When monoclinic In<sub>2</sub>Cu<sub>2</sub>Se<sub>3</sub>S (C2) is calculated with r²SCAN, the shear modulus μ is 24 GPa and the Young's modulus of elasticity is 65 GPa.
We ran r2SCAN+rVV10 on CuSiAsS (R3m) and found that its ΔE<sub>f</sub> is -0.35 eV/atom.